Computed values

formula & space group & case & theory & remark & result \\
\hline
clean molybdenum (110) surface & - & reaction SiMe3Cl → SiMe3* + Cl* (SiMe3Cl = chlorotrimethylsilane), 1.12 nm² cell, gas at 10 Pa & transition-state theory on rev-vdW-DF2//r2SCAN+rVV10 & this method missed its lab check on sticking probabilities & Arrhenius activation energy of the reaction from the adsorbed state (250 °C) 0.34 eV; log10 of the rate constant of the reaction from the adsorbed state in s⁻¹ (250 °C) 8.8; log10 of the reverse rate constant in s⁻¹ (250 °C) -5.7; log10 of the reaction probability per collision (250 °C) -1.2 \\
β-Si$_{3}$N$_{4}$(0001) surface with 6.0 NH$_{2}$ and 6.0 NH groups per nm² & - & Ta atom (in Cl4H5HfN3Ta; bonded to 2 N and 4 Cl) of the adsorbed product of the step Hf-N-H* + TaCl5 → Hf-N-TaCl4* + HCl (earlier: HfCl4 binds at N-H and loses Cl as HCl, then NH3 replaces the grafted group's Cl with NH2, releasing HCl (three times)), coverage 0.67 per nm² & HSE06 ΔSCF on r2SCAN+rVV10 geometries & not checked against measurements; the product may have lower forms; less sure for a transition metal in a compound & core-level Ta 4f7/2 binding-energy shift (relative to Ta bonded to 5 Cl in gaseous TaCl5) -4.42 eV \\
gaseous SnOCl⁻ & - & singlet, anion of: chlorooxotin & ωB97X-D3(BJ) & - & zero-point energy 0.075 eV \\
4H-SiC & P63mc & B on C's site next to interstitial F, 4H polytype, charge +1, spin 1/2, on the quasi-cubic site of C, about Cs symmetry, nucleus: C with 4 Si at 1.84 to 1.91 Å, 2.92 Å from the atom with the most spin & PBEsol on HSE06 geometries & - & isotropic ¹³C hyperfine coupling a 18.4 MHz; axial ¹³C hyperfine coupling b (A∥ = a + 2b) 10.0 MHz; net spin on the atom (in its Voronoi cell) 0.095 electrons \\
gas-phase ion-pair formation e⁻ + V(OMe)2 → V(OMe)⁺ + OCH3⁻ + e⁻ & - & - & PBE0-D3(BJ)//ωB97X-D3(BJ) & not checked against measurements & thermochemical threshold energy at 0 K 9.73 eV \\
YF$_{3}$ surface with (010) orientation & - & reaction Y(acac)2* + F* + Sn(acac)2(g) → Y(acac)3* + SnF(acac)(g) at a top Y atom (originally bonded to 8 F), 1.66 nm² cell & RPBE//r2SCAN+rVV10 & not checked against measurements; a state may be metastable & reaction energy of the ligand's uptake 1.44 eV \\
neutral Kr atom interacting with a neutral Os atom in vacuum & - & lowest electronic state found, spin-unrestricted & scalar-relativistic r2SCAN & - & expectation value of S² (0.8 Å apart) 0.00; expectation value of S² (0.9 Å apart) 0.00; expectation value of S² (1 Å apart) 2.01; expectation value of S² (1.1 Å apart) 2.01; expectation value of S² (1.2 Å apart) 2.01; expectation value of S² (1.3 Å apart) 2.01 \\
O vacancy in the vicinity of the a-InGaZnO$_{4}$/a-Al$_{2}$O$_{3}$ interface & - & 2.0 Å into the amorphous Al2O3 from interface 1, at a site bonded to 2 Al + 1 In & HISS & one site in one model; one charge is only metastable; a lower structure may be missing; the same calculation in HSE06 missed its lab check & transition level above valence band of amorphous InGaZnO4 (+2/+1) 4.22 eV; transition level above valence band of amorphous InGaZnO4 (+2/0) 3.57 eV \\
1,3-dimethylimidazol-2-ylidene adsorbed on bare Cu2O(111) & - & coverage 0.81 per nm², reacted: C5H8N2O (with O from the surface, unbound) & r2SCAN+rVV10 & other products may be lower & reactive adsorption energy from the gas (negative if exothermic) -2.87 eV \\
carbon interstitial in the subsurface region of tetragonal WSi$_{2}$(112) (Si-terminated) & - & 1.2 C atoms/nm², most stable site up to 2.15 Å deep & rev-vdW-DF2 & - & vibrational frequency of C in the fixed host (lowest of three modes) 425 cm⁻¹; vibrational frequency of C in the fixed host (middle of three modes) 496 cm⁻¹; vibrational frequency of C in the fixed host (highest of three modes) 754 cm⁻¹ \\
CH$_{3}$N(C)CH$_{2}$CH* dissociation to CH$_{3}$N(C)CH$_{2}$C* + H* on the CoAl(110) surface exposing both Al and Co & - & - & rev-vdW-DF2 & this method missed its lab check; the program warned about an electronic state & activation barrier from the adsorbed reactant 0.09 eV \\
gaseous CHCl & - & name: chloromethylene & ωB97X-D3(BJ) & a ground state's spin is unsure & zero-point energy 0.306 eV \\
fluorinated β-phase Ga$_{2}$O$_{3}$(010) with 11.6 F per square nanometre & - & ligand transfer F* + SnCl4 → Cl* + SnFCl3, which hands Cl to a top Ga atom (originally bonded to 3 F and 2 O), 1.37 nm² cell & transition-state theory on HSE06-D3(BJ)//r2SCAN+rVV10 & r2SCAN+rVV10 missed its lab check on barriers; a higher saddle may lie on the way; a lower path may exist; the barrier may be largely the molecule's release from another site; the products lie above the transition state; the surface is metastable, as it has a lower form & log10 of the rate constant of crossing the barrier in s⁻¹ (from the adsorbed state, 150 °C) 5.7; log10 of the rate constant of crossing the barrier in s⁻¹ (from the adsorbed state, 250 °C) 7.1; log10 of the rate constant of crossing the barrier in s⁻¹ (from the adsorbed state, 350 °C) 8.0 \\
amorphous Ga-Zn-O with Ga:Zn = 1:5 & - & Zn atom (bonded to 4 O; 3.79 Å from the defect) at an O vacancy holding one H (charge -1; as H on metal; the missing O was bonded to 1 Ga and 2 Zn; nearest metals Zn at 1.8 Å, Zn at 2.1 Å, Zn at 2.7 Å, Zn at 2.7 Å and Ga at 2.9 Å) & r²SCAN & such values missed their lab check; a learned potential made the glass; metals trap two of the electrons, and in HSE06 such forms are almost never as stable as charge +1 & quadrupole coupling C_Q of ⁶⁷Zn -4.5 MHz; field-gradient asymmetry η 0.56 \\
H-covered Si(001)-2×1 with unrebonded SB steps & - & reaction SiHCl3(g) + H* → SiHCl2* + HCl(g) (exchange with a surface group; the two bonds swap partners) at a surface Si atom at a step's edge, 4.73 nm² cell & transition-state theory on ωB97M-V//r2SCAN+rVV10 with a CCSD(T) cluster correction & not checked against measurements & log10 of the rate of crossing the barrier in s⁻¹ (from the gas at 1 Torr, per free site, 400 °C) -15.5; log10 of the rate of crossing the barrier in s⁻¹ (from the gas at 1 Torr, per free site, 600 °C) -11.4; log10 of the rate of crossing the barrier in s⁻¹ (from the gas at 1 Torr, per free site, 800 °C) -8.8; log10 of the rate of crossing the barrier in s⁻¹ (from the gas at 1 Torr, per free site, 1000 °C) -7.0; log10 of the rate constant of crossing the barrier in s⁻¹ (from the adsorbed state, 400 °C) -6.8; log10 of the rate constant of crossing the barrier in s⁻¹ (from the adsorbed state, 600 °C) -2.4 \\
amorphous InGaZnO_x (In/Ga/Zn molar ratio 1/1/2) & - & Zn atom (bonded to 4 O; 3.95 Å from the defect) at an O vacancy holding one H (charge -1; as H on metal; the missing O was bonded to 2 Ga and 1 Zn; nearest metals Ga at 1.6 Å, Zn at 2.0 Å, In at 3.0 Å, Zn at 3.2 Å and Zn at 3.4 Å) & LAK on r2SCAN geometries & such values missed their lab check; a learned potential made the glass; it may ionize in a larger cell; metals trap two of the electrons, and in HSE06 such forms are almost never as stable as charge +1; includes a lasting rearrangement of the glass & quadrupole coupling C_Q of ⁶⁷Zn -15.6 MHz \\
gaseous AlH(vinyl) & - & name: hydrido(vinyl)aluminium & ωB97X-D3(BJ) & - & Al-H distance (center to ligand) 1.604 Å; Al-C distance (center to ligand) 1.952 Å; C-Al-H angle 114 degrees \\
Er-substituted polar orthorhombic Hf$_{0.5}$Zr$_{0.5}$O$_{2}$ with Er on 12.5% of cation sites and 3.12% of the O sites vacant to compensate it & - & stress-free, one quasi-random Hf14Zr14Er4O62 cell & HSE & not checked against measurements & mean optical permittivity 4.41 \\
α-cristobalite SiO$_{2}$ (101) with silanol number α$_{OH}$ = 4.9 nm⁻² (single silanols) & - & Cl atom (bonded to B; accepting an H bond from O; one of 2 alike) of intact adsorbed BCl3, coverage 0.61 per nm² & HSE06 ΔSCF on r2SCAN+rVV10 geometries & not checked against measurements & core-level Cl 2p3/2 binding-energy shift (relative to Cl bonded to B in gaseous BCl3) -1.87 eV \\
a single Ru adatom on Cu(111) with Pd in a quarter of its top layer & - & - & r2SCAN+rVV10 & the added element's arrangement is assumed & distance to the nearest Cu atom (at the easiest hop's saddle) 2.37 Å; height above the clean surface's outermost atom (at the easiest hop's saddle) 1.90 Å; Bader charge (at the easiest hop's saddle) 0.20 e; magnitude of its Hirshfeld spin moment (at the easiest hop's saddle) 2.79 μB \\
coincidence interface of Cu(111) with W(110) & - & matched at 10:8 surface cells, rotated by 5.3°, W strained by -0.3% and -2.3% & RPBE & not checked against measurements; an idealized interface & work of cleaving inside the Cu, leaving its interfacial layer attached 2.26 J/m² \\
the gas-phase ligand exchange HfCl4 + Al(N(CH3)2)3 → Hf(N(CH3)2)Cl3 + Al(N(CH3)2)2Cl & - & - & ωB97X-D3(BJ) & - & Hf-Cl distance (reacting bond in the first reactant) 2.31 Å; Hf-Cl Mayer bond order (reacting bond in the first reactant) 1.17; Hirshfeld charge on the Hf in the first reactant 0.66 e; Al-N distance (reacting bond in the second reactant) 1.78 Å; Al-N Mayer bond order (reacting bond in the second reactant) 1.11; Hirshfeld charge on the Al in the second reactant 0.58 e \\
a-Al$_{2}$O$_{3}$ slab with 7.2 surface OH per nm² & - & reaction O-H* + MoOCl4 → O-MoOCl3* + HCl at a full inhibitor layer of bis(dimethylamino)dimethylsilane (bound by SiMe2(NMe2)2 + H* → SiC4H12N* + C2H7N; 1.8 per nm²), 1.11 nm² cell & rev-vdW-DF2//r2SCAN+rVV10 & not checked against measurements; from a constrained structure, not a true saddle; one patch of a glass that a learned potential made; the products lie above the transition state; the slab has a lower form & transition-state energy (relative to the separated reactants) -0.44 eV; shift of the transition-state energy by the inhibitor (inhibited less uninhibited surface, each at its best site) 0.55 eV \\
amorphous InGaZnO4 (cooled at 270 K/ps) & - & O atom (bonded to 1 In and 2 Ga; 2.70 Å from the defect) at interstitial H (charge -1; as H on metal; nearest metals Ga at 1.7 Å, Ga at 1.8 Å, Ga at 2.5 Å, In at 2.8 Å and Ga at 3.2 Å) & HSE06 on r2SCAN geometries & such values missed their lab check; a learned potential made the glass; usually not the lowest form at this charge; includes a lasting rearrangement of the glass & quadrupole coupling C_Q of ¹⁷O 5.52 MHz \\
gas-phase reaction LaCl2(OMe) → LaCl2 + OMe & - & - & r2SCAN-D4//PBE0-D3(BJ) & not checked against measurements & bond dissociation enthalpy at 298 K 466.4 kJ/mol \\
unsupported 6-cation-layer (011) slab cleaved from ferroelectric o-HfO$_{2}$ (Pca21) & - & polar axis c, bare & PBEsol on r2SCAN+rVV10 geometries & not checked against measurements; it may have no barrier to the lower form; only metastable & vacuum level at the polarization's positive face minus that at its negative face -1.19 eV \\
InSb (indium monoantimonide) & F-43m, cubic & As substituting for Sb at an intrinsic stacking fault (ISF) on (111), charge 0 & r2SCAN (VASP) & - & relaxation volume (far from the fault) -14.8 Å³ \\
amorphous InGaZnO_x (In/Ga/Zn molar ratio 5/1/3) & - & Zn atom (bonded to 4 O at 1.94 to 1.98 Å), defect-free, quenched sample 4 & HSE06 on r2SCAN geometries & such values missed their lab check; a learned potential made the glass & quadrupole coupling C_Q of ⁶⁷Zn 17.0 MHz \\
V_OH defect (one H inside an O vacancy) in a-In-Ga-Zn-O with In:Ga:Zn = 2:3:1 & - & charge -1, with H bonded to Ga at 1.54 Å, and 2.56 Å from the nearest O & r²SCAN & a learned potential made the glass; this method's wavenumbers just missed their lab check & highest harmonic wavenumber of H 2027 cm-1; Bader charge of H -0.42 e \\
O on an inner site of N in free-standing monolayer WSi2N4 & - & - & HSE & such values missed their lab check & transition level above valence band (+1/-1) 1.87 eV; transition level below conduction band (+1/-1) 0.77 eV; transition level relative to the vacuum level (+1/-1) -3.62 eV \\
amorphous InGaZnO_x (In/Ga/Zn molar ratio 1/1/4) & - & O atom (bonded to 3 In and 1 Zn; to 2 In and 1 Zn without the defect; 3.36 Å from the defect) at interstitial H (charge -1; as H on metal; nearest metals Ga at 1.5 Å, In at 2.3 Å, Zn at 2.5 Å, Zn at 2.5 Å and Zn at 3.1 Å) & LAK on r2SCAN geometries & such values missed their lab check; a learned potential made the glass; usually not the lowest form at this charge; includes a lasting rearrangement of the glass & quadrupole coupling C_Q of ¹⁷O 2.07 MHz \\
clean ruthenium (0001) surface & - & reaction MoO2Cl2 → MoO2Cl* + Cl* at a full inhibitor layer of (dimethylamino)trimethylsilane (bound by SiMe3(NMe2) → SiC5H14N* + ½ H2; 1.9 per nm²), 1.57 nm² cell & r2SCAN+rVV10 & not checked against measurements; a lower path may exist; the inhibitors move aside, over an unknown barrier; the top may be a constrained point on the way into the layer & transition-state energy (relative to the separated reactants) -0.75 eV \\